DFT results

Zr2VW2ReO16 (space group P1)
functional: r2SCAN+rVV10
modulus of rigidity (G): 49 GPa
elastic modulus (E): 129 GPa

Ni5AlSiTe2 (space group I4mm)
functional: r2SCAN
modulus of rigidity (G): 48 GPa
elastic modulus (E): 126 GPa

Nd2CoNiSi2 (space group P-4m2)
functional: r2SCAN+rVV10
modulus of rigidity (G): 47 GPa
elastic modulus (E): 118 GPa

LiSi₂BO₆ (space group C2)
functional: r2SCAN
modulus of rigidity (G): 58 GPa
elastic modulus (E): 130 GPa

NaNi₂AlO₆ (space group C2/m)
functional: r2SCAN+U+rVV10
modulus of rigidity (G): 50 GPa
elastic modulus (E): 125 GPa

Ce2Ni4Al3 (space group Cmce)
functional: r2SCAN
modulus of rigidity (G): 39 GPa
elastic modulus (E): 106 GPa

HfPt₆Ag (space group P4/mmm)
functional: r2SCAN
modulus of rigidity (G): 79 GPa
elastic modulus (E): 213 GPa

GaAl₂Ge₂As₃ (space group R3m)
functional: r2SCAN
modulus of rigidity (G): 47 GPa
elastic modulus (E): 117 GPa

antifluorite Li2Te (space group Fm-3m)
functional: r2SCAN+rVV10
modulus of rigidity (G): 20 GPa
elastic modulus (E): 49 GPa

CdBeSe₂ (space group Pna2₁)
functional: r2SCAN+rVV10
modulus of rigidity (G): 29 GPa
elastic modulus (E): 75 GPa

Ru₄GaAl₄Ge (space group Pmma)
functional: r2SCAN
modulus of rigidity (G): 109 GPa
elastic modulus (E): 275 GPa

digallium tritelluride (space group C222₁)
functional: r2SCAN+rVV10
modulus of rigidity (G): 21 GPa
elastic modulus (E): 53 GPa

M′-type neodymium tantalate
functional: r2SCAN
modulus of rigidity (G): 72 GPa
elastic modulus (E): 187 GPa

Sc₂VO₅ (space group Cmc2₁)
functional: r2SCAN+rVV10
modulus of rigidity (G): 68 GPa
elastic modulus (E): 180 GPa

germanium monosulfide (space group Pnma)
functional: r2SCAN+rVV10
modulus of rigidity (G): 22 GPa
elastic modulus (E): 53 GPa

rock-salt SrO (space group Fm-3m)
functional: PBEsol
modulus of rigidity (G): 60 GPa
elastic modulus (E): 148 GPa
experiment: shear modulus 59 GPa (cubic, 293 K, polycrystal average from single-crystal data), Young's modulus 143 GPa (cubic, 293 K, polycrystal average from single-crystal data)

Co₄GeC₁₃O₁₃ (space group P1̄)
functional: r2SCAN+rVV10
modulus of rigidity (G): 6 GPa
elastic modulus (E): 15 GPa

Hf₅Pt₂In₄ (space group Pnma)
functional: r2SCAN
modulus of rigidity (G): 59 GPa
elastic modulus (E): 154 GPa

FeIn₃₁O₄₈ (space group R3̄)
functional: r2SCAN
modulus of rigidity (G): 65 GPa
elastic modulus (E): 172 GPa

W₄O₁₁ (space group P2/m)
functional: r2SCAN
modulus of rigidity (G): 67 GPa
elastic modulus (E): 173 GPa

MgNiIn (space group F4̄3m)
functional: r2SCAN
modulus of rigidity (G): 27 GPa
elastic modulus (E): 72 GPa

KTi₃Sn₂Sb₃ (space group P6/mmm)
functional: r2SCAN+rVV10
modulus of rigidity (G): 12 GPa
elastic modulus (E): 33 GPa

Ni₇CuGe₄ (space group Pm)
functional: r2SCAN
modulus of rigidity (G): 44 GPa
elastic modulus (E): 123 GPa

Fe₅Pt₄ (space group I4/mmm)
functional: r2SCAN
modulus of rigidity (G): 64 GPa
elastic modulus (E): 175 GPa